LAK on r2SCAN geometries gives an O atom (bonded to 3 In and 1 Zn; 3.32 Å from the defect) at interstitial H (charge -1; as H on metal; nearest metals In at 1.7 Å, Zn at 2.7 Å, In at 2.7 Å, Zn at 3.9 Å and Ga at 3.9 Å) in low-density amorphous InGaZnO4 (5.53 g/cm³) (remark: such values missed their lab check; a learned potential made the glass; usually not the lowest form at this charge; includes a lasting rearrangement of the glass) a quadrupole coupling C_Q of ¹⁷O of 1.59 MHz.
ωB97M-V//r2SCAN+rVV10 with a CCSD(T) cluster correction predicts that the reaction O-H* + (O)2Si(OEt)2* → (O)3Si(OEt)* + EtOH (later ligand exchange; following O-H* + Si(OEt)4 → O-Si(OEt)3* + EtOH and then O-H* + O-Si(OEt)3* → (O)2Si(OEt)2* + EtOH; the grafted Si is bonded to two O of the surface) on amorphous SiO2 with a surface OH concentration of 4.1 per nm² (lateral cell area of 1.45 nm²) (remark: r2SCAN+rVV10 missed its lab check on barriers; may be largely strain; one patch of a glass that a learned potential made) has an activation barrier of 1.87 eV and a reverse barrier (from the adsorbed products) of 0.95 eV.
r2SCAN+rVV10 predicts that a slab model of the monoclinic HfO2 (-111) surface (P21/c, free-standing, 5 cation layers) (3 H2O adsorbed on each surface per 44 Å² cell) (remark: not checked against measurements) has an effective coordination number in cation layer 1 (counted from the surface, mean of both faces) of 6.8, an effective coordination number in cation layer 2 (counted from the surface, mean of both faces) of 6.8 and an effective coordination number in cation layer 3 (counted from the surface, mean of both faces) of 6.8.
r²SCAN predicts that the Σ19 (32-50)[0001] symmetric tilt grain boundary in hcp Ru (remark: not checked against measurements; a lower structure may exist; the work of separation may be too high; may not be converged) has a work of separation of 5.46 J/m².